zincblende boron phosphide [F-43m], Ge dopant on a P site, [defect] = 1×10²⁰ cm⁻³, q = -1, ignoring scattering from mobile carriers / HSE06 (partly with r²SCAN force constants) + T-matrix and Boltzmann transport (remark: the same calculation in r2SCAN missed its lab check on dopants that give free carriers) / defect contribution to the mean phonon scattering rate at 1.5 THz: 0.070 ns⁻¹ / defect contribution to the mean phonon scattering rate at 2 THz: 0.25 ns⁻¹ / defect contribution to the mean phonon scattering rate at 3 THz: 1.8 ns⁻¹ / defect contribution to the mean phonon scattering rate at 4 THz: 11 ns⁻¹ / defect contribution to the mean phonon scattering rate at 6 THz: 230 ns⁻¹ / defect contribution to the mean phonon scattering rate at 8 THz: 91 ns⁻¹
Li3Zn2Sn4 [P63/mmc], r2SCAN structure / r²SCAN+SOC / G/A (ballistic) across (0001): 0.144 ×10¹⁵ S/m² / G/A (ballistic) across (10-10): 0.251 ×10¹⁵ S/m² / G/A (ballistic) across (11-20): 0.248 ×10¹⁵ S/m² / G/A (ballistic) across (10-11): 0.248 ×10¹⁵ S/m²
ZnInGaO4 [R3m], Gd on In's site / DD-RSH-CAM (remark: not converged with the cell's size; the carriers may be the host's own; a charge may not be stable; the host's gap may be too wide; 4f levels left out) / transition level ε(2+/+) measured from the VBM: 0.76 eV / transition level ε(2+/+) measured down from the CBM: 3.71 eV / transition level ε(+/0) measured from the VBM: 1.11 eV / transition level ε(+/0) measured down from the CBM: 3.35 eV
α-Al2O3(0001) hydroxylated to a bridging OH coverage of 15.3 nm⁻², etch step *Al + *OH + HF(g) + NH3(g) → *Al-F + H2O(g) + NH3(g) (HF turning OH into H2O, with NH3 as the proton's relay), lateral cell area of 1.37 nm² / HSE06-D3(BJ)//r²SCAN+rVV10 (remark: not checked against measurements; a better way to the gas may need less; a surface atom is also pulled from its site) / E_des,total (both gaseous products): 1.57 eV